Calculated properties

monoclinic HfO2 (P21/c), C on O's site next to W on Hf's site by HSE06 hybrid DFT (remark: the host may rearrange around C_O–W_Hf(+4); C_O–W_Hf can rearrange into a lower defect) → metastable transition level above valence band (+4/+3) 2.29 eV, metastable transition level below conduction band (+4/+3) 3.39 eV
zinc-blende ZnS (F-43m), vacancy of Zn next to interstitial H by r2SCAN meta-GGA → metastable transition level above valence band (0/-1) 0.22 eV
Sr₃Cu₂Sc₂O₅S₂ (I4/mmm, No. 139), (103) facet, Sr termination above CuO (out of CuScO₂) and S, from the bulk band edges by HSE06 hybrid DFT → electron affinity 0.4 eV
antiperovskite Ca₃SnO, H interstitial defect by r2SCAN with HSE06 band edges → unpaired electrons (charge +1) 0.00, unpaired electrons (charge 0) 1, unpaired electrons (charge -1) 0.00